## Mo(110), with half a layer of O in threefold hollows (2×1), N atom (in C6H14N; bonded to 2 C, and to 2 Mo of the surface) of the adsorbed product of the step SiH3(NiPr2) → SiH3* + NiPr2*, coverage 0.89 per nm²
r2SCAN ΔSCF on r2SCAN+rVV10 geometries results
remark: not checked against measurements; the product may have lower forms
ΔBE(N 1s) vs. N bonded to 2 C and Si in SiH3(NiPr2)(g) (adsorbate-free surface work function added): -0.82 eV
initial-state part of the N 1s shift (relative to N bonded to 2 C and Si in gaseous SiH3(NiPr2), after adding the adsorbate-free surface's work function): 2.14 eV
final-state (screening) part of the N 1s shift (relative to N bonded to 2 C and Si in gaseous SiH3(NiPr2), after adding the adsorbate-free surface's work function): -2.96 eV

## hydroxylated monoclinic HfO2(-111) slab carrying 2.3 terminal OH groups, 2.3 bridging OH groups and 2.3 H2O molecules per square nanometer of surface, N atom (bonded to 2 H and C, and to Hf of the surface; donating an H bond to O) of intact adsorbed aniline, areal coverage of 0.76 per square nanometer
HSE06 ΔSCF on r2SCAN+rVV10 geometries results
remark: not checked against measurements
N 1s binding energy shift relative to N bonded to 2 H and C in gas-phase aniline: -0.20 eV

## Ru(0001)-(2×2) with 0.25 ML of O in hcp sites, N atom (bonded to O and Co) of intact adsorbed Co(CO)3(NO), areal coverage of 0.99 per square nanometer
r2SCAN ΔSCF on r2SCAN+rVV10 geometries results
remark: not checked against measurements
N 1s CLS with the bare substrate's work function added, vs. gaseous Co(CO)3(NO) (N site bonded to O and Co): -2.93 eV
initial-state part of the N 1s shift (relative to N bonded to O and Co in gaseous Co(CO)3(NO), after adding the adsorbate-free surface's work function): 0.26 eV
final-state (screening) part of the N 1s shift (relative to N bonded to O and Co in gaseous Co(CO)3(NO), after adding the adsorbate-free surface's work function): -3.19 eV

## beta-Si3N4, Au_Si defect, charge -3, atom: N with 2 Si at 1.67 to 1.71 Å and 1 Au at 2.05 Å, 2.1 Å from the defect
r2SCAN ΔSCF results
remark: such values missed their lab check
N 1s BE shift referenced to the same crystallographic site in the pristine host: -2.77 eV
N 1s core-level binding energy shift relative to the average over N sites in the perfect crystal: -2.67 eV
initial-state contribution to the N 1s core-level shift relative to the same site in the perfect crystal: -2.32 eV
core-hole screening component of the nitrogen 1s XPS chemical shift vs. the same crystallographic site in the defect-free crystal: -0.45 eV

## a-Al2O3 with OH coverage of 7.2 nm⁻², N atom (in C8H25N4Zr; bonded to H, 2 C and Zr) of reacted Zr(NMe2)4 (turned into C8H25N4Zr (with H from the slab, on O)), areal coverage of 0.45 per square nanometer
r2SCAN ΔSCF on r2SCAN+rVV10 geometries results
remark: not checked against measurements; one small patch, and a learned potential made the glass; the surface is metastable, as it has a lower form; other products may be lower
N 1s core-level shift relative to N bonded to 2 C and Zr in gas-phase Zr(NMe2)4: 1.58 eV
initial-state contribution to the N 1s core-level shift relative to N bonded to 2 C and Zr in gas-phase Zr(NMe2)4: 1.59 eV
final-state contribution to the N 1s core-level shift vs. N bonded to 2 C and Zr in gas-phase Zr(NMe2)4: -0.01 eV